orthorhombic lead zirconate, manganese incorporated on the zirconium sublattice
functional: r²SCAN
minimum Mn–O interatomic distance in charge state -2: 2.07 Å
Mn displacement from the ideal lattice site, charge state -2: 0.11 Å